Calculated properties

With r2SCAN+rVV10, we obtain for charge-compensated Mg-doped tetragonal HfO2 (P42/nmc) with Mg on 6.25% of cation sites and vacancies on 3.12% of O sites (Hf30Mg2O62 SQS supercell, one configuration, matched to the polar phase's (001) plane at -2% biaxial strain, own lowest-energy orientation) (remark: not checked against measurements; the tetragonal cell is distorted, and is tetragonal only on average) a shortest axis of the pseudocubic unit cell of 4.923 Å, a median of the three pseudocubic lattice parameters of 5.100 Å and a longest pseudocubic lattice constant of 5.160 Å.
With r²SCAN, we obtain for the Ti-O pair (Ti on Rh's site and interstitial O) in Rh (Fm-3m) (108-site supercell) (remark: not checked against measurements; the interaction reaches far, so further shells and periodic images may matter; only an order of magnitude, with no vibrational entropy) a base-10 logarithm of the mass-action constant for pair formation at 100 °C (dilute solution, concentrations per host atom) of 11.8 and a base-10 logarithm of the mass-action constant for pair formation at 400 °C (dilute solution, concentrations per host atom) of 6.8.
Calculations on a Si_{Ga}-O_{As} pair in cubic gallium monoarsenide (charge +1, spin 1/2, about C1 symmetry, nucleus: Ga with 3 As at 2.45 to 2.48 Å, with the most spin) with r2SCAN on HSE06 geometries (remark: this charge is never the stable one) yield a spin density integrated over the atom's Voronoi cell of 0.389 electrons.
With r²SCAN, we obtain for an O atom (neighbours Ga at 1.84 Å (which has 4 O), Zn at 1.94 Å (4 O), Zn at 2.20 Å (5 O), Zn at 2.40 Å (5 O); 3.26 Å from the defect) at an O vacancy (charge +2; the missing O was bonded to 2 In and 2 Zn; nearest metals Zn at 2.4 Å, In at 2.6 Å, Zn at 2.6 Å, In at 2.7 Å and In at 3.3 Å) in amorphous In-Ga-Zn oxide (In:Ga:Zn = 5:1:3) (remark: such values missed their lab check; a learned potential made the glass; includes a lasting rearrangement of the glass) a C_Q(¹⁷O) of 3.07 MHz and an EFG tensor asymmetry of 0.68.